First-principles data

compound & symmetry & system & method & remark & result \\
\hline
orthorhombic WRuIr$_{2}$ & Cmcm & - & DFT (PBEsol) & - & DOS near E$_{F}$ (about ±0.2 eV) 0.408 states/eV per atom; Hill shear modulus 228.3 GPa; E$_{Hill}$ 569.8 GPa; Poisson's ratio from the Hill-averaged bulk and shear moduli 0.248; polycrystalline P-wave velocity 5.881 km/s; isotropic aggregate V$_{S}$ 3.406 km/s \\
monoclinic ordered WSi$_{0.75}$Ge$_{0.25}$ & C2/m & in the unit cell of Ti$_{4}$Si$_{3}$Ge & OFR2 & doubtful: a control may not isolate what it is meant to, or may not be quite as described & DOS near E$_{F}$ (about ±0.2 eV) 0.718 states/eV per atom \\
CsCl-type TlY & - & - & DFT (LDA) & - & DOS near E$_{F}$ (about ±0.2 eV) 0.675 states/eV per atom; average electron speed at the Fermi level 3.523 10⁵ m/s \\
tetragonal TiNiPd$_{2}$ & P4/mmm & - & optB86b-vdW & - & DOS near E$_{F}$ (about ±0.2 eV) 0.561 states/eV per atom; average electron speed at the Fermi level 1.984 10⁵ m/s \\
orthorhombic CoPt$_{2}$ & Immm & - & r2SCAN+rVV10 & - & DOS near E$_{F}$ (about ±0.2 eV) 0.704 states/eV per atom; average electron speed at the Fermi level 4.501 10⁵ m/s; spin polarisation near the Fermi level -34.33 %; largest on-site spin moment 2.180 μ_B \\
rhombohedral HfNb$_{2}$Si$_{2}$C$_{5}$ & R3m & - & r2SCAN+SOC & - & DOS near E$_{F}$ (about ±0.2 eV) 0.345 states/eV per atom \\
trigonal Ge$_{3}$C & P3m1 & ε$_{biax}$ = -2.4% in the (10$\bar{1}$0) plane & DFT (r2SCAN) & - & DOS near E$_{F}$ (about ±0.2 eV) 0.144 states/eV per atom; directionally averaged bare plasma frequency 2.528 eV; E$_{strain}$ 14.78 meV/atom; mean biaxial stress (tension positive) -5.917 GPa; average electron speed at the Fermi level 4.273 10⁵ m/s \\
monoclinic Ca$_{2}$N$_{2}$H & C2/c & - & AM05 & - & DOS near E$_{F}$ (about ±0.2 eV) 0.322 states/eV per atom \\
trigonal Ti$_{6}$O & P$\bar{3}$1m & - & DFT (LDA) & - & DOS near E$_{F}$ (about ±0.2 eV) 0.741 states/eV per atom \\
cubic Ni$_{2}$AlSi & Fm$\bar{3}$m & - & DFT (r2SCAN) & - & DOS near E$_{F}$ (about ±0.2 eV) 0.276 states/eV per atom; average electron speed at the Fermi level 8.412 10⁵ m/s \\
L21 TiCu$_{2}$Al & - & - & DFT (LDA) & - & DOS near E$_{F}$ (about ±0.2 eV) 0.403 states/eV per atom; average electron speed at the Fermi level 5.168 10⁵ m/s \\
MgPd5 & P-62m & on the lattice of RuPd5 & HSEsol & - & DOS near E$_{F}$ (about ±0.2 eV) 0.709 states/eV per atom \\
tetragonal MgAg$_{2}$Cu & I4/mmm & +2.4% biaxial strain in (110), no Poisson relaxation & vdW-DF3-opt1 & - & DOS near E$_{F}$ (about ±0.2 eV) 0.300 states/eV per atom; average electron speed at the Fermi level 12.14 10⁵ m/s; E$_{strain}$ 10.16 meV/atom; mean biaxial stress (tension positive) 4.677 GPa \\
tetragonal Y$_{3}$Zn$_{2}$In & P4/mmm & - & DFT (PBEsol) & - & DOS near E$_{F}$ (about ±0.2 eV) 0.878 states/eV per atom; Hill shear modulus 35.34 GPa; E$_{Hill}$ 89.97 GPa; c$_{11}$ 94.08 GPa; c$_{12}$ 46.51 GPa; c$_{13}$ 55.84 GPa \\
tetragonal CaMg$_{2}$Au$_{2}$ & I4/mmm & - & DFT (LDA) & - & DOS near E$_{F}$ (about ±0.2 eV) 0.451 states/eV per atom \\
CuNi2AuN & P4/mmm & - & LDA (VWN) & - & DOS near E$_{F}$ (about ±0.2 eV) 0.532 states/eV per atom \\
Sc2TiN3 & Immm & - & r2SCAN+rVV10 & - & DOS near E$_{F}$ (about ±0.2 eV) 0.235 states/eV per atom \\
L12 TiPt$_{3}$ & Pm$\bar{3}$m & under uniaxial strain of +2% in the [111] direction, other dimensions fixed & optB86b-vdW & - & DOS near E$_{F}$ (about ±0.2 eV) 0.471 states/eV per atom; average electron speed at the Fermi level 2.383 10⁵ m/s; E$_{strain}$ 7.795 meV/atom; axial stress under uniaxial loading (tensile positive) 8.203 GPa \\
tetragonal MoCrN & P4/nmm & in the unit cell of NbCrN & HSE12s & - & DOS near E$_{F}$ (about ±0.2 eV) 0.348 states/eV per atom \\
LiZr3 & Cmcm & - & hybrid DFT (HSE06) & - & DOS near E$_{F}$ (about ±0.2 eV) 0.866 states/eV per atom \\
tetragonal Sc$_{2}$RuPt & P4/mmm & ε$_{biax}$ = +2% in the (100) plane & DFT (PBEsol) & doubtful & DOS near E$_{F}$ (about ±0.2 eV) 0.239 states/eV per atom; average electron speed at the Fermi level 5.162 10⁵ m/s \\
rhombohedral PtAu & R$\bar{3}$m & - & HISS & - & DOS near E$_{F}$ (about ±0.2 eV) 0.354 states/eV per atom; average electron speed at the Fermi level 9.985 10⁵ m/s \\
rhombohedral Sc$_{2}$SiTe & R$\bar{3}$m & ε$_{biax}$ = -1% in the (10$\bar{1}$0) plane & HSE03+SOC & - & DOS near E$_{F}$ (about ±0.2 eV) 0.136 states/eV per atom; E$_{strain}$ 1.980 meV/atom; mean biaxial stress (tension positive) -1.383 GPa \\
trigonal Fe$_{2}$Co$_{3}$Ge & P$\bar{3}$m1 & ε_[0001] = -2%, uniaxial & DFT (r2SCAN) & - & DOS near E$_{F}$ (about ±0.2 eV) 0.240 states/eV per atom; spin polarisation near the Fermi level 21.80 %; largest on-site spin moment 3.140 μ_B; E$_{strain}$ 5.302 meV/atom; axial stress under uniaxial loading (tensile positive) -7.488 GPa \\
hexagonal La$_{2}$GaSn$_{2}$Ge & P$\bar{6}$m2 & - & LAK & - & DOS near E$_{F}$ (about ±0.2 eV) 0.507 states/eV per atom \\
Fe2Co3Ni & P4mm & - & r2SCAN+rVV10 & - & DOS near E$_{F}$ (about ±0.2 eV) 0.631 states/eV per atom; spin polarisation near the Fermi level -56.79 %; largest on-site spin moment 2.852 μ_B \\
orthorhombic B$_{4}$AlSb$_{3}$As$_{2}$ & Imm2 & under uniaxial strain of +2.25% in the [001] direction, other dimensions fixed & hybrid DFT (HSE06) & - & DOS near E$_{F}$ (about ±0.2 eV) 0.034 states/eV per atom; E$_{strain}$ 4.842 meV/atom; axial stress under uniaxial loading (tensile positive) 3.876 GPa \\
orthorhombic ZrCuInAl & Pmmm & - & HSE12s & - & DOS near E$_{F}$ (about ±0.2 eV) 0.280 states/eV per atom; average electron speed at the Fermi level 6.992 10⁵ m/s \\
orthorhombic Pd$_{5}$Hg & Cmmm & in the unit cell of Pd$_{5}$Zn & DFT (LDA) & - & DOS near E$_{F}$ (about ±0.2 eV) 1.157 states/eV per atom \\
tetragonal SrMg$_{2}$PtPb & I4mm & - & DFT (LDA) & - & DOS near E$_{F}$ (about ±0.2 eV) 0.605 states/eV per atom \\
rhombohedral CdLaAg$_{2}$ & R$\bar{3}$m & - & hybrid DFT (HSE06) & - & DOS near E$_{F}$ (about ±0.2 eV) 0.710 states/eV per atom; average electron speed at the Fermi level 5.325 10⁵ m/s; Hill shear modulus 16.65 GPa; E$_{Hill}$ 45.43 GPa; c$_{11}$ 97.07 GPa; c$_{12}$ 47.07 GPa \\
CaLaPdCu & F-43m & - & revTPSS & - & DOS near E$_{F}$ (about ±0.2 eV) 0.642 states/eV per atom; average electron speed at the Fermi level 5.026 10⁵ m/s \\